DFT results

Compound; Space group; Theory; Work function [eV]
rhombohedral Fe7Nb4Zr2(10-11) surface; R-3m, No. 166; r²SCAN; 3.82
tetragonal Ga2Co(111) surface; P4/mmm, No. 123; r²SCAN; 4.62